compound; space group; system; method; remark; ΔE_sub [eV]
Bi2Ba5O2; P4/mmm, tetragonal; Sn_Bi (12-fold site), 1 in every 8 substituted; r2SCAN+D3(BJ); doubtful: it includes the strain energy of another functional's geometry; 1.56
Zn2HgTe3; Pm, monoclinic; Sb_Zn (site 4 of 4), 1 in every 8 substituted; HSE06; doubtful; 3.04
chalcopyrite InCuSe2; I-42d, tetragonal; Zn_Cu, 1 in every 10 substituted; HSE06; doubtful: it includes the strain energy of another functional's geometry; 0.51
Chevrel-phase Mo3S4; -; I_S (4-fold site), 1 in every 16 substituted; LDA; doubtful: it includes the strain energy of another functional's geometry; 1.20
CaF2; Fm-3m; Cr substituting for Ca, 1 in 8; mBEEF; doubtful: it includes the strain energy of another functional's geometry; 5.34
Ga2ZnMg5; P6_3/mmc, hexagonal; Ca_Mg (4-fold site), 1 in every 30 substituted; PBEsol; -; -0.29
AgPd6Pt; P4/mmm, tetragonal; Ni_Pt, 1 in every 4 substituted; r²SCAN; doubtful: the cells may be in different spin or electronic states, so their differences needn't come from the stated change; -0.14
AlFeCo2; Fm-3m, cubic; Ge_Al, 1 in every 8 substituted; HSE06; doubtful: it includes the strain energy of another functional's geometry; 0.13